DFT results

- monoclinic PbZn2N2 in P2/m: PET-OMat-S (machine-learned potential) bulk modulus 58 GPa